## MoCo₂Ni (space group I4/mmm)
DFT-r2SCAN results
incompressibility: 222 GPa

## W₂RhPt (space group Pmm2)
DFT-r2SCAN results
incompressibility: 320 GPa

## MnRh₆Al₅ (space group Cmmm)
DFT-r2SCAN results
incompressibility: 209 GPa

## CaLaRh2Ga4 (space group Amm2)
DFT-r2SCAN results
incompressibility: 75 GPa